Calculated properties

crystal & symmetry & method & remark & formation energy referenced to the I4/mmm phases of LaAu₄ and LaPt₄ [meV per atom] \\
\hline
LaPtAu3 & Imm2 & optB88-vdW & doubtful: it includes the strain energy of another functional's geometry & -7.401 \\